Computed values

Compound & Symmetry & Case & Functional & Remark & Result \\
\hline
TaP$_2$ & P6/mmm, hexagonal & - & HSE06 hybrid DFT & - & density of electronic states g(E) within roughly 0.2 eV on either side of the Fermi level 0.495 states/eV per atom; Fermi velocity averaged over the Fermi surface 7.922 10⁵ m/s \\
Pt3Ag2Cu & P-3m1 & - & OFR2 & - & density of electronic states g(E) within roughly 0.2 eV on either side of the Fermi level 0.424 states/eV per atom \\
VSe & P6$_3$/mmc, hexagonal & -1% uniaxial strain parallel to [0001] & GGA-PBEsol & not the ground state & density of electronic states g(E) within roughly 0.2 eV on either side of the Fermi level 0.917 states/eV per atom; Fermi velocity averaged over the Fermi surface 2.260 10⁵ m/s; spin polarisation near the Fermi level 40.92 %; highest spin magnetic moment among all atomic sites 1.809 μB; energy difference ΔE with respect to the unstrained lattice 0.189 meV/atom; uniaxial stress (+ tensile, − compressive) -0.769 GPa \\
Hf$_2$Ru & P4/mmm, tetragonal & - & AM05 & - & density of electronic states g(E) within roughly 0.2 eV on either side of the Fermi level 0.721 states/eV per atom \\
MgRh$_5$ & P$\bar{6}$2m, hexagonal & - & PBEsol+SOC & - & density of electronic states g(E) within roughly 0.2 eV on either side of the Fermi level 1.227 states/eV per atom \\
ordered CdS$_{0.25}$Se$_{0.75}$ & Pmmm, orthorhombic & - & GGA-PBEsol & - & density of electronic states g(E) within roughly 0.2 eV on either side of the Fermi level 0.262 states/eV per atom \\
TaRh2Ni & P4/mmm & - & r2SCAN-L & - & density of electronic states g(E) within roughly 0.2 eV on either side of the Fermi level 0.874 states/eV per atom; Fermi velocity averaged over the Fermi surface 2.629 10⁵ m/s \\
Pd$_5$CdAs & P4/mmm, tetragonal & - & HISS & - & density of electronic states g(E) within roughly 0.2 eV on either side of the Fermi level 0.236 states/eV per atom \\
Ti$_2$GaP & Cmcm, orthorhombic & same cell size and shape as Zr$_2$GaP & r2SCAN+SOC & - & density of electronic states g(E) within roughly 0.2 eV on either side of the Fermi level 0.708 states/eV per atom \\
Lu$_2$AlSi$_2$ & Immm, orthorhombic & - & WC & - & density of electronic states g(E) within roughly 0.2 eV on either side of the Fermi level 0.460 states/eV per atom \\
Mg$_4$Sc$_4$ZnCu & Cmmm, orthorhombic & - & r2SCAN meta-GGA & - & density of electronic states g(E) within roughly 0.2 eV on either side of the Fermi level 0.830 states/eV per atom \\
T′-La$_2$CuO$_4$ & - & - & revTPSS & - & density of electronic states g(E) within roughly 0.2 eV on either side of the Fermi level 0.115 states/eV per atom \\
MnAg$_2$ & P4/nmm, tetragonal & same cell size and shape as TiAg$_2$ & HSE06 hybrid DFT & - & density of electronic states g(E) within roughly 0.2 eV on either side of the Fermi level 0.338 states/eV per atom; spin polarisation near the Fermi level -27.58 %; highest spin magnetic moment among all atomic sites 4.407 μB \\
YCoSi$_2$ & Cmcm, orthorhombic & - & MS1 & - & density of electronic states g(E) within roughly 0.2 eV on either side of the Fermi level 0.348 states/eV per atom \\
TiO3 & P63/mmc & - & r2SCAN meta-GGA & - & density of electronic states g(E) within roughly 0.2 eV on either side of the Fermi level 0.150 states/eV per atom \\
Sr$_2$PtAu & P4/mmm, tetragonal & - & GGA-PBEsol & - & density of electronic states g(E) within roughly 0.2 eV on either side of the Fermi level 0.462 states/eV per atom; Fermi velocity averaged over the Fermi surface 6.179 10⁵ m/s; VRH shear modulus G 23.80 GPa; VRH Young's modulus 62.07 GPa; C11 84.51 GPa; C12 38.29 GPa \\